Calculations on LiAgMgBr₄ in #74 with HSE06 yield a theoretical smallest direct gap of 4.13 eV and a theoretical energy gap including spin-orbit interaction of 4.07 eV.
Calculations on C₁₆H₃₄Cu₂N₈O₂PtS₄ in #2 with HSE06 yield a theoretical smallest direct gap of 3.21 eV and a theoretical energy gap including spin-orbit interaction of 3.19 eV.
With HSE06, we obtain for SnF₄ in #65 a theoretical smallest direct gap of 5.78 eV, a theoretical energy gap including spin-orbit interaction of 5.77 eV and a theoretical minimum vertical band gap in the presence of SOC of 5.79 eV.
Calculations on Na₃AmCl₆ in #146 with HSE06 yield a theoretical smallest direct gap of 3.12 eV.